First-principles data

[r²SCAN] Mo8NbW2 (C2/m, no. 12), under biaxial strain of +2.4% in the (001) plane, other dimensions fixed: mean density of states in a window of roughly ±0.4 eV centred on EF = 0.534 states/eV per atom, total energy per atom referenced to zero strain = 32.37 meV/atom, average in-plane stress (tensile positive) = 13.10 GPa
[rMS-RPBEl] Ag2Au8NbTa (P4/mmm, no. 123), uniaxial [001] strain of -0.75%: mean density of states in a window of roughly ±0.4 eV centred on EF = 0.464 states/eV per atom
[HISS+SOC] Nb2SSeTe2 (P3m1, no. 156), (0001)-plane biaxial strain: +0.5%: mean density of states in a window of roughly ±0.4 eV centred on EF = 0.465 states/eV per atom
[vdW-DF2] CuNi7PtRu3 (Pmmm, no. 47): mean density of states in a window of roughly ±0.4 eV centred on EF = 1.660 states/eV per atom
[AM05] dinickel trioxide (Ia-3, no. 206): mean density of states in a window of roughly ±0.4 eV centred on EF = 0.734 states/eV per atom, spin polarization P close to the Fermi level = -0.13 %, largest on-site spin moment = 0.079 Bohr magnetons
[r2SCAN+rVV10] S3Sb4 (R-3m, no. 166): mean density of states in a window of roughly ±0.4 eV centred on EF = 0.096 states/eV per atom
[vdW-DF2] GeMo2SiV12 (Fm-3, no. 202): mean density of states in a window of roughly ±0.4 eV centred on EF = 1.093 states/eV per atom
[HSE] Co8FeGa4Mn3 (Pm-3m, no. 221): mean density of states in a window of roughly ±0.4 eV centred on EF = 0.535 states/eV per atom, spin polarization P close to the Fermi level = -47.20 %, largest on-site spin moment = 3.550 Bohr magnetons
[GGA-PBEsol] S5Sn6 (C2/m, no. 12), uniaxial [001] strain of -1.6%: mean density of states in a window of roughly ±0.4 eV centred on EF = 0.290 states/eV per atom, total energy per atom referenced to zero strain = 0.629 meV/atom, uniaxial stress (tension positive) = -0.535 GPa
[rVV10] S8Sn2TiV (P-3m1, no. 164): mean density of states in a window of roughly ±0.4 eV centred on EF = 0.315 states/eV per atom, spin polarization P close to the Fermi level = 60.86 %, arithmetic mean of the Voigt and Reuss shear moduli = 21.25 GPa, Hill-averaged Young's modulus = 54.10 GPa, elastic modulus C11 = 120.4 GPa, elastic modulus C12 = 35.47 GPa
[GGA-PBEsol] AgAu4Ca2In6Y4Zn (Imm2, no. 44): mean density of states in a window of roughly ±0.4 eV centred on EF = 0.376 states/eV per atom
[GGA-PBEsol] Co8NbTaW2 (P3m1, no. 156), uniaxial [1-100] strain of -1.5%: mean density of states in a window of roughly ±0.4 eV centred on EF = 1.466 states/eV per atom, total energy per atom referenced to zero strain = 3.478 meV/atom, uniaxial stress (tension positive) = -6.307 GPa
[GGA-PBEsol] Co10Mn8NiPd (I4/mmm, no. 139): mean density of states in a window of roughly ±0.4 eV centred on EF = 1.136 states/eV per atom, spin polarization P close to the Fermi level = 26.26 %, largest on-site spin moment = 2.704 Bohr magnetons
[GGA-PBEsol] O4TiV (Pmc21, no. 26), (001)-plane biaxial strain: +1.5%: mean density of states in a window of roughly ±0.4 eV centred on EF = 0.234 states/eV per atom, spin polarization P close to the Fermi level = 70.11 %, largest on-site spin moment = 0.967 Bohr magnetons, total energy per atom referenced to zero strain = 3.813 meV/atom, average in-plane stress (tensile positive) = 2.724 GPa
[r²SCAN] FeLu3MnO14Sb3 (R-3m, no. 166), keeping the La3MnFeSb3O14 lattice: mean density of states in a window of roughly ±0.4 eV centred on EF = 0.205 states/eV per atom, spin polarization P close to the Fermi level = -91.47 %, largest on-site spin moment = 4.559 Bohr magnetons
[GGA-PBEsol] B4Fe3Mo (P-1, no. 2): mean density of states in a window of roughly ±0.4 eV centred on EF = 0.756 states/eV per atom, spin polarization P close to the Fermi level = -27.83 %, largest on-site spin moment = 1.688 Bohr magnetons, total-energy difference E − E(ordered Pm) = 41.14 meV/atom
[GGA-PBEsol] FeNaP2Ru (F222, no. 22), I-4m2-ordered (remark: doubtful: it relaxed to a cell whose proportions differ from the given one's by over 8%): mean density of states in a window of roughly ±0.4 eV centred on EF = 0.560 states/eV per atom
[r²SCAN] Cu6GeO8 (Fm-3m, no. 225), 6 GPa: mean density of states in a window of roughly ±0.4 eV centred on EF = 0.414 states/eV per atom
[AM05] BaCoO2 (Cmme): mean density of states in a window of roughly ±0.4 eV centred on EF = 0.892 states/eV per atom, largest on-site spin moment = 2.037 Bohr magnetons
[r²SCAN] AgMgTe4Zn2 (Ama2, no. 40): mean density of states in a window of roughly ±0.4 eV centred on EF = 0.393 states/eV per atom, arithmetic mean of the Voigt and Reuss shear moduli = 12.51 GPa, Hill-averaged Young's modulus = 34.31 GPa, VRH Poisson's ratio = 0.372, aggregate compressional wave velocity VP = 3.410 km s⁻¹, polycrystalline transverse sound velocity = 1.541 km s⁻¹
[GGA-PBEsol] Fe5Pt4 (I4/mmm, no. 139), spin-polarized, FM: mean density of states in a window of roughly ±0.4 eV centred on EF = 1.070 states/eV per atom, spin polarization P close to the Fermi level = -33.41 %, largest on-site spin moment = 2.741 Bohr magnetons
[TASK] PSeSiTeY4 (Imma, no. 74), C2/m ordering, 100% unlike pairs: mean density of states in a window of roughly ±0.4 eV centred on EF = 0.223 states/eV per atom
[HSEsol] dicobalt carbide (Pbcn, no. 60), keeping the Co2N lattice: mean density of states in a window of roughly ±0.4 eV centred on EF = 0.630 states/eV per atom
[HSE] CrN6Zr5 (C2/m, no. 12), keeping the Ti5CrN6 lattice: mean density of states in a window of roughly ±0.4 eV centred on EF = 0.350 states/eV per atom
[EV93] Co3CuS4Se4 (C2/m, no. 12), +1.5% shear, axes [010] and [100]: mean density of states in a window of roughly ±0.4 eV centred on EF = 0.599 states/eV per atom
[DFT-LDA] S8VW3 (P-6m2, no. 187): mean density of states in a window of roughly ±0.4 eV centred on EF = 0.218 states/eV per atom, largest on-site spin moment = 0.001 Bohr magnetons
[GGA-PBEsol] CuPbF6 (P-3) (remark: doubtful): mean density of states in a window of roughly ±0.4 eV centred on EF = 0.225 states/eV per atom, spin polarization P close to the Fermi level = -46.23 %, largest on-site spin moment = 0.684 Bohr magnetons, total-energy difference E − E(ordered R-3) = 24.91 meV/atom
[HSE] CoGaRuTa (P4/nmm, no. 129): mean density of states in a window of roughly ±0.4 eV centred on EF = 0.213 states/eV per atom
[r²SCAN] Hg2SnTe6Zn3 (C2, no. 5): mean density of states in a window of roughly ±0.4 eV centred on EF = 0.245 states/eV per atom
[r²SCAN] Ga6La3Mg5Sc (F222, no. 22): mean density of states in a window of roughly ±0.4 eV centred on EF = 0.482 states/eV per atom
[r²SCAN] V2WN3 (P3), +1% biaxial strain in the (0001) plane: mean density of states in a window of roughly ±0.4 eV centred on EF = 0.619 states/eV per atom, total energy per atom referenced to zero strain = 3.891 meV/atom, average in-plane stress (tensile positive) = 6.468 GPa
[DFT-LDA] PtNi5Al6 (Cmmm): mean density of states in a window of roughly ±0.4 eV centred on EF = 0.419 states/eV per atom